First-principles data

Cd1 Li2 S4 Sn1 [I-42m, No. 121]
functional: PET-OMAD-S (machine-learned potential)
G_VRH: 15.84 GPa
Young's modulus (Voigt–Reuss–Hill average): 41.93 GPa
C11: 57.76 GPa
C12: 40.13 GPa
C13: 30.60 GPa
C33: 45.49 GPa